amorphous Ga2O3, O atom (bonded to 3 Ga; 3.16 Å from the defect) at interstitial H (charge -1; as H on metal; nearest metals Ga at 1.7 Å, Ga at 1.9 Å, Ga at 2.8 Å, Ga at 3.2 Å and Ga at 3.3 Å) / DFT-r2SCAN (remark: such values missed their lab check; a learned potential made the glass; usually not the lowest form at this charge) / quadrupole coupling C_Q of ¹⁷O: 6.58 MHz / field-gradient asymmetry η: 0.33
gaseous La(OEt)3, name: triethoxolanthanum / G0W0@ωB97X-D3(BJ)//ωB97X-D3(BJ) (remark: not checked against measurements) / binding energy of occupied level 13 (counted from the highest, with levels of like energy grouped): 25.2 eV / binding energy of occupied level 14 (counted from the highest, with levels of like energy grouped): 29.4 eV
amorphous oxide of Ga and Zn in the atomic ratio 1:1, O atom (neighbours Ga at 1.87 Å (which has 3 O), Ga at 1.88 Å (4 O), Zn at 1.90 Å (3 O); 2.89 Å from the defect) at an O vacancy holding one H (charge 0; as H on metal; the missing O was bonded to 2 Ga and 2 Zn; nearest metals Zn at 1.8 Å, Ga at 2.1 Å, Zn at 2.6 Å, Ga at 2.8 Å and Zn at 3.1 Å) / DFT-r2SCAN (remark: not checked against measurements; a learned potential made the glass; it may ionize in a larger cell; this form is never the stable one in HSE06) / isotropic ¹⁷O hyperfine coupling: -148 MHz / principal ¹⁷O hyperfine value (smallest in size): -142 MHz / principal ¹⁷O hyperfine value (middle in size): -142 MHz / principal ¹⁷O hyperfine value (largest in size): -159 MHz
arsenic-doped diamond (Fd-3m, 1.56% of C sites substituted, 2.8×10²¹ cm⁻³), periodically doped with neutral impurities, r2SCAN cell parameters from before doping, excluding SOC / LAK on r²SCAN geometries (remark: not checked against measurements; the Fermi level is uncertain) / Fermi level above the conduction band edge: 0.393 eV
vertical heterostructure of one GaS monolayer on one polar α-In2Se3-type Ga2Te3 monolayer, 2×2 on √3×√3 R30°, polar layer lattice-matched by strain and polarized toward GaS, contact on its tetrahedral side / optB86b-vdW (remark: not checked against measurements; sensitive to the choice of valence shells) / interlayer binding energy: 15.56 meV/Å² / interlayer spacing between the facing atomic planes: 3.580 Å
ScF3(100) surface at a six-coordinate site, ligand transfer F* + SiCl4 → Cl* + SiFCl3, which hands Cl to a top Sc atom (originally bonded to 6 F), cell area 1.62 nm² / ωB97M-V//r²SCAN+rVV10 (remark: r2SCAN+rVV10 missed its lab check on barriers; a more strongly bound state lies off this path) / overall barrier (largest rise from any state to a later one, desorption included): 0.65 eV
the reaction CH2CCHCCH* → CH2CCH* + CHC* on Al-terminated NiAl(100) / harmonic transition-state theory on r²SCAN+rVV10//rev-vdW-DF2 (remark: the same calculation in rev-vdW-DF2 missed its lab check on barriers) / log10 of the forward rate constant in s⁻¹ (200 °C): -0.8 / log10 of the forward rate constant in s⁻¹ (300 °C): 1.7 / log10 of the forward rate constant in s⁻¹ (400 °C): 3.4 / log10 of the backward rate constant in s⁻¹ (300 °C, per site at unit coverages): -1.2 / log10 of the reaction probability per collision from the gas (300 °C): 0.0
fluorinated wurtzite ZnO(10-10), with 11.9 F per nm², band of the antisymmetric Zn-F stretch of F bonded to two Zn (mixed with the antisymmetric Zn-O stretch of O bonded to four Zn; antisymmetric Zn-F stretch of F bonded to three Zn; 9 modes per cell), 1.3 nm² cell / DFT-PBEsol (remark: not checked against measurements) / infrared intensity (per cell, field normal to the surface): 12 km/mol
zircon (ZrSiO4), Pt_i diffusion, path: the lowest for long-range travel along one line, charge 0 / DFT-HSE06 (remark: not checked against measurements) / migration barrier: 0.72 eV
t-zirconia, silicon incorporated on the zirconium sublattice / DFT-r2SCAN (remark: this charge state isn't settled) / Bader charge of the Si atom (defect charge -2): 3.29 e
substitutional Rh atom in the top layer of Nb(110) / RPBE on rescaled rev-vdW-DF2 geometries (remark: the same calculation in rev-vdW-DF2 missed its lab check on pure metals) / substitution energy (Rh taken from solid Rh, Nb returned to solid Nb): -1.25 eV / segregation energy (from the like site 4.6 Å deep, negative if this site is favored): 0.08 eV
O_i near the SiO2/Al0.25Ga0.75N interface, both polar faces of Al0.25Ga0.75N, 0.3 Å into the amorphous SiO2 from interface 2, the N face, (000-1), of Al0.25Ga0.75N against SiO2, bonded to 1 Ga + 1 O + 1 Si at charge +2, bonded to 1 Ga + 1 Si at charge -2 / TASK (remark: one site in one model; shallow levels aren't counted; the defect moves or rebonds away from this site; its depth differs with its charge) / stable charge with the Fermi level at the VBM of Al0.25Ga0.75N: 0.00 e / stable charge with the Fermi level at the CBM of Al0.25Ga0.75N: -2 e